Computed values

free-standing (101) slab of tetragonal (P42/nmc) HfO₂ with 5 cation layers, indexed with a = 3.6 Å, b = 3.6 Å, c = 5.2 Å, coverage of 4 H₂O per 45 Å² on each surface by r2SCAN+rVV10 (remark: not checked against measurements; it may have no barrier to the lower form; some molecules are loosely bound and turn easily; sensitive to the arrangement of H; only metastable; the k-mesh can miss a band edge) -> E_vac − E_VBM at the surface with the higher E_vac 5.90 eV, ionisation potential referenced to the lower of the two faces' vacuum levels 5.66 eV, higher-vacuum-level-side electron affinity 1.20 eV, lower-vacuum-level-side electron affinity 0.96 eV, calculated E_gap (counting any surface states) 4.7 eV
free-standing (001) slab of tetragonal (P42/nmc) Hf₀.₅Zr₀.₅O₂ with 6 cation layers, indices based on a 3.6 × 3.6 × 5.2 Å unit cell, layered Hf/Zr ordering, 4 adsorbed H₂O per face, 26 Å² surface cell by one-shot HSE06 on r2SCAN+rVV10 orbitals and geometries (remark: not checked against measurements; the film left that phase as it relaxed, and what it became depends on the search; some molecules are loosely bound and turn easily; sensitive to the arrangement of H; the k-mesh can miss a band edge) -> mean ionization potential (IP) of the top and bottom surfaces 8.02 eV, mean electron affinity of the two faces 2.11 eV, calculated E_gap (counting any surface states) 5.9 eV
freestanding ZrO₂ membrane with (101) faces and 8 cation layers, derived from the polar oIII polymorph (Pca2_1), polar axis along c, 1×2 cell, F⁻ adsorption on the positive face and F-for-O substitution on the negative face, 1 of each per 74 Å² cell by one-shot HSE06 on r2SCAN+rVV10 orbitals and geometries (remark: not checked against measurements; the k-mesh can miss a band edge) -> ionization energy I at the face with positive polarization charge 7.64 eV, VBM depth below the vacuum level of the negative polar face 7.76 eV, χ (P⁺ surface) 2.72 eV, E_vac − E_CBM at the negative polar face 2.83 eV, calculated E_gap (counting any surface states) 4.9 eV
(112̄0)-cut slab of B4 (wurtzite, P63mc) GaN with 10 cationic layers and vacuum on both sides, εxx = εyy = -2%, clean slab by r2SCAN+rVV10 (remark: not checked against measurements; the k-mesh can miss a band edge) -> mean ionization potential (IP) of the top and bottom surfaces 6.00 eV, mean electron affinity of the two faces 3.81 eV, calculated E_gap (counting any surface states) 2.2 eV
freestanding corundum-type Al₂O₃ (α phase, R3̄c) nanosheet with (112̄0) faces and a thickness of 4 cation layers, Miller indices referred to a 4.8 × 4.8 × 13.0 Å cell, clean surface by r2SCAN+rVV10 (remark: not checked against measurements; the k-mesh can miss a band edge) -> mean ionization potential (IP) of the top and bottom surfaces 7.25 eV, mean electron affinity of the two faces 3.29 eV, calculated E_gap (counting any surface states) 4.0 eV
substrate-free TiO₂ film (tetragonal rutile, P42/mnm) with (001) orientation and 10 layers of cations, 2×2 in-plane cell, uptake of 4 NH₃ per face per 84 Å² by one-shot HSE06 on r2SCAN+rVV10 orbitals and geometries (remark: this method missed its lab check; sensitive to the arrangement of H; the k-mesh can miss a band edge) -> bulk-referenced ionization potential (average of the two surfaces) 4.66 eV
substrate-free HfO₂ film 6 cation layers thick, cut parallel to the (1̄11) plane of the monoclinic P21/c crystal, 2×1 cell, bare, doped with 1 Si for Hf per 87 Å² cell, dopants in the second cation layer by r2SCAN+rVV10 (remark: not checked against measurements; the k-mesh can miss a band edge) -> ionization potential (IP) at the face nearest the dopants 6.80 eV, far-side ionization potential (IP) 6.85 eV, electron affinity χ on the dopant side 2.59 eV, χ (surface far from the dopants) 2.64 eV, calculated E_gap (counting any surface states) 4.2 eV